Computed values

Within GGA-PBEsol, P on Ga's site in zinc-blende GaSb (F-43m) (neutral) (remark: rough, as its electronic state depends on the k-points; the host's gap nearly or wholly closes in this functional; the force constants are rough) is found to have a P self-force constant along the softest principal axis of 6.2 eV/Å², an on-site force constant of P along the intermediate principal axis of 6.2 eV/Å² and a largest eigenvalue of the on-site force-constant matrix of P of 7.3 eV/Å². A P-for-B substitution in c-boron nitride (charge-neutral) was studied in HSE06 (remark: from a small supercell, whose images affect the defect strongly), where its P self-force constant along the softest principal axis equals 37.1 eV/Å², its on-site force constant of P along the intermediate principal axis equals 55.7 eV/Å² and its largest eigenvalue of the on-site force-constant matrix of P equals 59.6 eV/Å². A P-for-C substitution in 4H-carborundum (4H structure, k site of the C sublattice, defect charge +1) was studied in HSE06, where its P self-force constant along the softest principal axis equals 26.7 eV/Å², its on-site force constant of P along the intermediate principal axis equals 26.7 eV/Å² and its largest eigenvalue of the on-site force-constant matrix of P equals 27.4 eV/Å². A P-for-Mg substitution in MgO (magnesium monoxide) (charge state +3) was studied in r²SCAN, where its onsite force constant Φii of the phosphorus atom along any direction equals 32.8 eV/Å². Within r²SCAN, a P-for-N substitution in AlN (aluminium nitride) (charge-neutral) is found to have a P self-force constant along the softest principal axis of 22.6 eV/Å², an on-site force constant of P along the intermediate principal axis of 23.9 eV/Å² and a largest eigenvalue of the on-site force-constant matrix of P of 23.9 eV/Å². Within r²SCAN, zinc-blende boron monophosphide is found to have an onsite force constant Φii of the phosphorus atom along any direction of 23.3 eV/Å². Within r²SCAN, a P-for-Al substitution in AlSb (aluminium antimonide) (charge-neutral) is found to have a P self-force constant along the softest principal axis of 6.3 eV/Å², an on-site force constant of P along the intermediate principal axis of 6.4 eV/Å² and a largest eigenvalue of the on-site force-constant matrix of P of 6.4 eV/Å². Within HSE06, the P interstitial in zinc-blende GeSi (ordered host, defect in charge state +1) (remark: from a small supercell, whose images affect the defect strongly; rough, as an atom is too loosely held to be harmonic) is found to have a P self-force constant along the softest principal axis of 5.2 eV/Å², an on-site force constant of P along the intermediate principal axis of 7.0 eV/Å² and a largest eigenvalue of the on-site force-constant matrix of P of 7.0 eV/Å². A P-for-As substitution in AlAs (aluminium arsenide) (charge-neutral) was studied in HSE06, where its onsite force constant Φii of the phosphorus atom along any direction equals 11.6 eV/Å². A P-for-O substitution in ZnO (zinc monoxide) (charge state -1) was studied in GGA-PBEsol, where its P self-force constant along the softest principal axis equals 15.4 eV/Å², its on-site force constant of P along the intermediate principal axis equals 15.5 eV/Å² and its largest eigenvalue of the on-site force-constant matrix of P equals 15.5 eV/Å². Within r²SCAN, P on As's site in zinc-blende GaAs (F-43m) (neutral) is found to have an onsite force constant Φii of the phosphorus atom along any direction of 11.7 eV/Å². Within GGA-PBEsol, P on Al's site in α-Al2O3 (R-3c) (charge +2) is found to have a P self-force constant along the softest principal axis of 33.0 eV/Å², an on-site force constant of P along the intermediate principal axis of 35.6 eV/Å² and a largest eigenvalue of the on-site force-constant matrix of P of 35.7 eV/Å². P on O's site in wurtzite BeO (P63mc) (neutral, 1 unpaired electron) was studied in GGA-PBEsol (remark: its small supercell probably lowers the symmetry; from a small supercell, whose images affect the defect strongly; rough, as an atom is too loosely held to be harmonic), where its P self-force constant along the softest principal axis equals 13.5 eV/Å², its on-site force constant of P along the intermediate principal axis equals 24.0 eV/Å² and its largest eigenvalue of the on-site force-constant matrix of P equals 25.5 eV/Å². Within r²SCAN, P on N's site in wurtzite InN (P63mc) (neutral) is found to have a P self-force constant along the softest principal axis of 14.4 eV/Å², an on-site force constant of P along the intermediate principal axis of 14.6 eV/Å² and a largest eigenvalue of the on-site force-constant matrix of P of 14.6 eV/Å².